First-principles data

With HSE, we obtain for TiSiC2 (P3m1) a calculated Eg (direct) of 1.744 eV.
Calculations on In3GaP3As (Amm2) with DD-r²SCANH yield a calculated Eg (direct) of 1.315 eV.
With GGA-PBEsol, we obtain for MgAs2 (I4122) a calculated Eg (direct) of 0.715 eV.
With vdW-DF3-opt1, we obtain for rhombohedral sulphur (P = 0.5 GPa) a calculated Eg (direct) of 1.778 eV.